aluminum nitride, pair made of Al-site Ge and Al-site Zr, charge +1, spin 1/2, about Cs symmetry, nucleus: N with 1 Ge at 1.85 Å, 2 Al at 1.91 Å and 1 Zr at 2.24 Å, 2.24 Å from the atom with the most spin by HSE06 (remark: this charge is never the stable one; rough, as it's sensitive to the k-mesh) → ¹⁴N Fermi contact hyperfine constant 0.19 MHz, ¹⁴N anisotropic hyperfine constant b (A∥ = a + 2b) 0.70 MHz
h-BN in P63/mmc, N on B's site next to a vacancy of B, at the measured lattice, charge +1, spin 1, about C2v symmetry, nucleus: N with 1 N at 1.39 Å and 2 B at 1.47 to 1.48 Å, 1.39 Å from the atom with the most spin, mean of 2 alike by r²SCAN on HSE06 geometries (remark: in a test radical the isotropic part was over 25% off the all-electron value) → ¹⁴N Fermi contact hyperfine constant 1.40 MHz, ¹⁴N anisotropic hyperfine constant b (A∥ = a + 2b) 2.68 MHz
gallium nitride, pair made of Ga-site In and a missing N atom, charge 0, spin 1/2, about Cs symmetry, nucleus: N with 4 Ga at 1.94 to 1.95 Å, 5.05 Å from the atom with the most spin, mean of 2 alike by PBEsol on HSE06 geometries → ¹⁴N Fermi contact hyperfine constant 20.8 MHz, ¹⁴N anisotropic hyperfine constant b (A∥ = a + 2b) 1.68 MHz, ¹⁴N NQCC 0.22 MHz, Voronoi spin population of the atom 0.041 electrons